Calculated properties

[r2SCAN] Sc4Co [I4/m], (100) biaxial strain, ε = -0.5%: cell length c = 3.207 angstrom, mass per unit volume = 3.807 g/cm^3, average nearest-neighbor distance ⟨dNN⟩ = 2.687 angstrom, shortest bond length from Co to its first coordination sphere = 2.678 angstrom, longest Co–X distance (X = first-shell neighbor) = 2.700 angstrom, out-of-plane strain normal to (100) = 0.691 %
[PBEsol] Au7Pt [Fm-3m]: atomic volume = 16.7 Å³ per atom